Simulation summary

crystal	space group	method	remark	result
Hf3Fe4P4	Immm	r2SCAN+SOC	-	μ_orb of Fe (spins ∥ b) 0.078 μB
Ba2Cu2O5	#33	r2SCAN+SOC	The undoped crystal's own electrons and holes change the coefficient by 10 μV/K or more up to 10¹⁹ per cm³ at 900 K, and the second set's often at heavier doping and lower temperature too. Those values, of which some even have their sign reversed, hang on the gap, and on giving electrons and holes the same relaxation time. r2SCAN usually makes a gap too narrow; The holes are so heavy that they may hop rather than move in bands, which the calculation assumes	equilibrium electron-hole pair density of the undoped crystal at 600 K 8.6e+15 per cm³
FeRh2Ir	#119	r2SCAN+SOC	-	anisotropy constant K 0.20 MJ/m³; MAE 0.068 meV per magnetic atom
RuIrPd2	#160	r2SCAN	-	size of the Ir NMR quadrupolar coupling C_Q 131 MHz; highest nuclear quadrupole resonance frequency of iridium 65.6 MHz